Calculated properties

0.25 ML O(fcc)/Ir(111)-(2×2), surface Ir atom (bonded to O and 9 Ir, and to Hf of the adsorbate; 1.3 Å below the adsorbate-free surface's top heavy atom) beside intact adsorbed Hf(NMe2)4, surface coverage 0.98 nm⁻²
functional: PBEsol ΔSCF on r2SCAN+rVV10 geometries
remark: its lab check passed, but had no case like this
EB(Ir 4f7/2) (EF = 0, calibrated to one experimental line): 60.70 eV
Ir 4f7/2 CLS relative to the substrate component: -0.11 eV